Computed values

CH3CH(CH3)OH adsorbed on a (110) molybdenum surface already carrying 2.3 acetylacetonate groups per square nanometer (1.75 nm² cell, acac: acetylacetonate) was studied in optB88-vdW//rev-vdW-DF2 (remark: the same calculation in rev-vdW-DF2 missed its lab check on clean surfaces; the layer has a lower arrangement that the search missed; the clean surface's cell may differ in width), where its change in adsorption energy from the clean surface (positive if weaker) equals 0.42 eV.